DFT results

| Formula | Space group | Method | Relative energy vs. the 2H polytype [meV/atom] |
|---|---|---|---|
| Td-WSe2 | Pmn21 | rVV10 | 76.17 |